Calculated properties

1. ClF3 on Si(100)-(2×1) where every dimer carries one OH on one atom and one H on the other, the OH always on the same side of the row, molecularly adsorbed at 0.85 per nm²: r2SCAN+rVV10 (remark: at best metastable, as a reacted form is lower in r2SCAN+rVV10) length of the shortest adsorbate-to-surface Cl-O bond 2.27 angstrom, length of the shortest O-H···F H-bond, measured from the surface H atom to the acceptor 1.87 angstrom, largest adsorption-induced change in Cl-F bond length 0.115 angstrom